Simulation summary

- C20H19Br [Pc]: r2SCAN+rVV10 mean atoms-in-molecules (AIM) basin volume for C 10.5 Å3, mean atoms-in-molecules (AIM) basin volume for H 6.4 Å3, mean atoms-in-molecules (AIM) basin volume for Br 37.0 Å3
- BaSr<sub>2</sub>CaCu [P4/mmm]: r²SCAN volume per atom 47.1 Å3/atom
- K<sub>3</sub>Mg<sub>2</sub>PaS<sub>6</sub> [C2/m]: r²SCAN ΔE<sub>hull</sub> 12 meV atom⁻¹, cohesive energy (E<sub>coh</sub>) 4.23 eV/atom, density ρ 3.39 g/cm3, ΔH<sub>f</sub> (incl. SOC) -1.725 eV/atom
- Y<sub>2</sub>CoC<sub>4</sub> [Ibam]: r²SCAN bulk modulus 146 GPa
- CrBON [Pmc2<sub>1</sub>]: r²SCAN shortest B–N distance 1.51 Å, shortest B–O distance 1.59 Å, shortest Cr–N distance 1.97 Å
- Cs<sub>2</sub>PdCdH<sub>6</sub> [Fm-3m]: r2SCAN+SOC valence-band spin-splitting energy 0.00 meV, linear-in-k valence-band spin-splitting parameter 0.00 eV Å, SOC-induced conduction-band spin splitting 0.00 meV, conduction-band spin-splitting constant α 0.00 eV Å
- Mg<sub>4</sub>AgAu [C2/m]: r²SCAN Ag 4d orbital occupancy per atom 9.9, occupied Ag 4d band center relative to the Fermi level -5.47 eV, Au 5d orbital occupancy per atom 9.8, occupied Au 5d band center relative to the Fermi level -5.21 eV
- Zr2TiNi3PdAs4 [Pm]: r²SCAN Ti-site V<sub>zz</sub> -2.02 ×10²¹ V/m², EFG asymmetry parameter η at the Ti site 0.38, size of the Ti NMR quadrupolar coupling C<sub>Q</sub> 12.1 MHz, maximum titanium nuclear quadrupole resonance (NQR) frequency 2.54 MHz